Calculated properties

monoclinic KFe(SO₄)₂·H₂O (space group P2₁/m) by r²SCAN+U => vib. free energy (50 K) 118 meV per atom, vib. free energy (100 K) 116 meV per atom, vib. free energy (200 K) 107 meV per atom, vib. free energy (298 K) 91 meV per atom, vib. free energy (600 K) 15 meV per atom, vib. free energy (1000 K) -136 meV per atom
Na3Sr3GaP4 (space group P63mc) by r²SCAN+rVV10 => minimum gallium–phosphorus bond distance d_min 2.41 Å, minimum sodium–phosphorus bond distance d_min 2.86 Å, minimum strontium–phosphorus bond distance d_min 3.11 Å
orthorhombic Al₅O₃N₃ (space group Pmm2), holes by r²SCAN + SOC => absolute Seebeck coefficient S(T = 900 K) at doping level N = 1e+18 cm⁻³ 774 uV/K, absolute Seebeck coefficient S(T = 900 K) at doping level N = 1e+19 cm⁻³ 576 uV/K, absolute Seebeck coefficient S(T = 900 K) at doping level N = 1e+20 cm⁻³ 376 uV/K, absolute Seebeck coefficient S(T = 900 K) at doping level N = 1e+21 cm⁻³ 170 uV/K
triclinic MnGa₂TeS₃ (space group P1) by DFT-r2SCAN (remark: without LO-TO splitting) => highest-frequency Γ mode without LO–TO splitting 342 cm-1
cubic ZrCoBi (space group F4̄3m) by DFT-r2SCAN (remark: signs depend on the cell's orientation) => electronic part of the linear electro-optic coefficient r41 0.57 pm/V
Ca2Al(SO4)2ClF2·4H2O (space group I4/m), electrons by HSE06 + SOC => largest ratio of power factor to scattering time at 300 K 3.0 ×10¹⁰ W/(m K² s), largest ratio of power factor to scattering time at 600 K 8.3 ×10¹⁰ W/(m K² s), largest ratio of power factor to scattering time at 900 K 15 ×10¹⁰ W/(m K² s)
orthorhombic AuAsS (space group Pca2₁) by r²SCAN+rVV10 => highest phonon frequency ω_max 370 cm-1, ωLO,max at Γ 367 cm-1, ⟨ωph⟩ 184 cm-1, θD (from mean phonon frequency) 353 K, maximum phonon gap 42 cm-1, zero-point energy 34.3 meV per atom
B20 rhodium monosilicide (space group P2₁3), CB electrons by r²SCAN + SOC (remark: The undoped crystal's own electrons and holes change the coefficient by 10 μV/K or more up to 10²⁰ per cm³ at 300 K, up to 10²¹ at 600 K and up to 10²¹ at 900 K, and the second set's often at heavier doping and lower temperature too. Those values, of which some even have their sign reversed, hang on the overlap, and on giving electrons and holes the same relaxation time. HSE06 gives these bands no gap) => absolute Seebeck coefficient S(T = 900 K) at doping level N = 1e+18 cm⁻³ 22 uV/K, absolute Seebeck coefficient S(T = 900 K) at doping level N = 1e+19 cm⁻³ 21 uV/K, absolute Seebeck coefficient S(T = 900 K) at doping level N = 1e+20 cm⁻³ 16 uV/K, absolute Seebeck coefficient S(T = 900 K) at doping level N = 1e+21 cm⁻³ -37 uV/K
tetragonal C₂H₁₂N₆O₈S₂Zn (space group I4̄2d) by r²SCAN and r²SCAN+rVV10 => n (E ⊥ c) 1.533, index of refraction for c-polarized light 1.537
rhombohedral MgTe₆O₁₃ (space group R3̄), at 600 kelvin by DFT-r2SCAN => lattice thermal conductivity along the a axis 1.2 W/mK, lattice contribution to the b-axis thermal conductivity 1.2 W/mK, κL,c 1.0 W/mK
triclinic RbY(SeO₃)Cl₂ (space group P1̄) by DFT-r2SCAN => high-frequency relative permittivity 2.65, ε0 − ε∞ 4.47, refractive index n 1.63, linear birefringence 0.091, below-bandgap Fresnel reflectance 0.057, electronic polarizability 16.4 Å³ per formula unit
C12H16AgBF4N4O2 (space group P-4) by DFT-r2SCAN => powder d_eff 0.60 pm/V, largest second-harmonic generation d coefficient for all-parallel polarisations 0.83 pm/V, nonlinear optical Miller delta δM 0.235 pm/V
double perovskite LiLa₂ReO₆ by DFT-r2SCAN => highest phonon frequency ω_max 726 cm-1, ⟨ωph⟩ 313 cm-1, θD (from mean phonon frequency) 600 K, maximum phonon gap 14 cm-1, zero-point energy 58.1 meV per atom, cv at 298 K 0.355 kJ/(kg K)
monoclinic FePS (space group P2₁/c) by r²SCAN + SOC (remark: The undoped crystal's own electrons and holes change the coefficient by 10 μV/K or more up to 10¹⁹ per cm³ at 600 K and up to 10²⁰ at 900 K, and the second set's often at heavier doping and lower temperature too. Those values, of which some even have their sign reversed, hang on the gap, and on giving electrons and holes the same relaxation time. r2SCAN usually makes a gap too narrow) => S (undoped, 600 K) -40 uV/K, S (undoped, 900 K) -66 uV/K
K2Zn3(SeO3)4 (space group C2/c) by DFT-r2SCAN (remark: without LO-TO splitting) => highest-frequency Γ mode without LO–TO splitting 825 cm-1
trigonal WMo₂Se₄S₂ (space group P3m1), CB electrons by HSE06 + SOC => absolute Seebeck coefficient S(T = 300 K) at doping level N = 1e+18 cm⁻³ -444 uV/K, absolute Seebeck coefficient S(T = 300 K) at doping level N = 1e+19 cm⁻³ -249 uV/K, absolute Seebeck coefficient S(T = 300 K) at doping level N = 1e+20 cm⁻³ -72 uV/K, absolute Seebeck coefficient S(T = 300 K) at doping level N = 1e+21 cm⁻³ -38 uV/K
HgBeSe2 (space group I-42d), at 300 K by DFT-r2SCAN => lattice thermal conductivity κL of an individual 100 nm crystallite along the a axis 0.98 W/mK, κL ∥ b (within one 100 nm grain) 0.98 W/mK, c-axis κph within one 100 nm crystallite 0.79 W/mK
TaO2 (space group I41/a), at 300 K by DFT-r2SCAN => cubic force at classical thermal amplitudes (% of harmonic) 15, percent 4-phonon contribution to τ⁻¹ of heat-carrying phonons 3, percentage contribution of tunneling to thermal conductivity 7
monoclinic Ag₃SnP₇ (space group P2₁/m) by DFT-r2SCAN => Ag-projected mean phonon frequency 94 cm-1, Sn-projected mean phonon frequency 122 cm-1, P-projected mean phonon frequency 308 cm-1
triclinic LiAlMo₂O₈ (lithium aluminum molybdate) (space group P1̄), CB electrons by HSE06 + SOC (remark: The electrons are so heavy that they may hop rather than move in bands, which the calculation assumes) => largest ratio of power factor to scattering time at 300 K 5.6 ×10¹⁰ W/(m K² s), largest ratio of power factor to scattering time at 600 K 6.5 ×10¹⁰ W/(m K² s), largest ratio of power factor to scattering time at 900 K 7.4 ×10¹⁰ W/(m K² s)
rhombohedral Bi₂MgSe₄ (space group R3̄m), CB electrons by r²SCAN + SOC (remark: The undoped crystal's own electrons and holes change the coefficient by 10 μV/K or more up to 10¹⁸ per cm³ at 600 K and up to 10¹⁹ at 900 K, and the second set's often at heavier doping and lower temperature too. Those values hang on the gap, and on giving electrons and holes the same relaxation time. r2SCAN usually makes a gap too narrow. HSE06 gives these bands a gap of 0.51 eV) => maximum power factor divided by relaxation time at 300 K with a Seebeck coefficient magnitude of at least 100 μV/K 1.9 ×10¹⁰ W/(m K² s), maximum power factor divided by relaxation time at 600 K with a Seebeck coefficient magnitude of at least 100 μV/K 4.8 ×10¹⁰ W/(m K² s), maximum power factor divided by relaxation time at 900 K with a Seebeck coefficient magnitude of at least 100 μV/K 8.0 ×10¹⁰ W/(m K² s)
olivine-type Mg₂SnSe₄ by r²SCAN+rVV10 and r²SCAN => conduction-band Fröhlich electron–phonon coupling constant 1.04, electron polaron stabilization energy 35 meV, conduction-band polaron mass 0.56 m₀, Fröhlich coupling constant α for holes 1.73, hole-polaron binding energy Eb 58 meV, h⁺ polaron eff. mass 2.5 m₀
NaLa(SO4)2 (space group P-1) by DFT-r2SCAN => high-frequency relative permittivity 2.81, ε0 − ε∞ 6.79, refractive index n 1.68, linear birefringence 0.075, below-bandgap Fresnel reflectance 0.064, electronic polarizability 13.5 Å³ per formula unit
gypsum (CaSO₄·2H₂O) by r²SCAN+rVV10 => average on-site force constant of Ca 136 N/m, average on-site force constant of H 272 N/m, average on-site force constant of S 1252 N/m, average on-site force constant of O 432 N/m